PtMo<sub>2</sub>W<sub>6</sub>Ta<sub>8</sub>C<sub>8</sub>N<sub>7</sub> in P-6m2, hexagonal by DFT-PBEsol => net magnetic moment μ 0.00 μB/atom
ScWO<sub>6</sub>H<sub>3</sub> in P6<sub>3</sub>, hexagonal by r2SCAN+rVV10 => net magnetic moment μ 0.00 μB/atom
GeS<sub>2</sub> in P-3c1, trigonal by vdW-DF-cx => net magnetic moment μ 0.00 μB/atom
SnZnN<sub>2</sub> in P-4m2, tetragonal by DFT-r2SCAN => net magnetic moment μ 0.00 μB/atom
Ta3In2C2 in R-3m by DFT-r2SCAN => net magnetic moment μ 0.00 μB/atom
Ti<sub>39</sub>N<sub>41</sub> in P-3m1, trigonal by DFT-r2SCAN => net magnetic moment μ 0.00 μB/atom
Pd<sub>16</sub>Li<sub>21</sub>H<sub>21</sub> in Pmmm, orthorhombic by DFT-r2SCAN => net magnetic moment μ 0.00 μB/atom
Al<sub>26</sub>Ti<sub>13</sub>Li in Pmmm, orthorhombic by DFT-r2SCAN => net magnetic moment μ 0.03 μB/atom
Hf<sub>2</sub>ScYSrN<sub>5</sub> in R3m, rhombohedral by DFT-r2SCAN => net magnetic moment μ 0.00 μB/atom
Ni<sub>12</sub>Ti<sub>3</sub>Sb in Im-3m, cubic by DFT-r2SCAN => net magnetic moment μ 0.00 μB/atom
Sr<sub>4</sub>CuAs<sub>3</sub>O<sub>12</sub> in I-42d, tetragonal by DFT-r2SCAN => net magnetic moment μ 0.00 μB/atom
Ti13N16 in I-43m by DFT-r2SCAN => net magnetic moment μ 0.00 μB/atom
BeGeN2 in Pmc21 by DFT-r2SCAN => net magnetic moment μ 0.00 μB/atom
Hf<sub>5</sub>Y<sub>4</sub>N<sub>10</sub> in P2/m, monoclinic by DFT (LDA) => net magnetic moment μ 0.00 μB/atom
Sm2Ti2O7 in Fd-3m by DFT-r2SCAN (remark: 4f moments left out) => net magnetic moment μ 0.00 μB/atom
InFe<sub>3</sub>Te<sub>3</sub> in P2<sub>1</sub>/m, monoclinic by DFT-r2SCAN (remark: the magnetic order is undecided) => net magnetic moment μ 1.29 μB/atom